a (110) superlattice of perovskite SrTiO3 and SrZrO3 (3 and 1 cation planes in turn, stress-free) was studied in GGA-PBEsol (remark: not checked against measurements), where its energy relative to 0.75 perovskite SrTiO3 + 0.25 perovskite SrZrO3 equals 72.1 meV per formula unit.